RhCu2Al3 (#164) / GGA-PBEsol / compression modulus: 160 GPa